crystal & space group & theory & result \\
\hline
AcCuSb2 & P4/nmm & r2SCAN & resistivity at 300 K of a square wire 8 nm wide in r2SCAN 66.8 μΩ cm \\
Be$_{4}$Ba$_{15}$O$_{12}$Te$_{7}$ & No. 164 & r2SCAN & formation energy -2.5 eV/atom \\
MgTaO$_{5}$PF$_{2}$ & No. 64 & r2SCAN & static dielectric constant 21 \\
GaZn$_{2}$NaTe$_{4}$ & No. 121 & r2SCAN+rVV10 & formation energy -0.6 eV/atom \\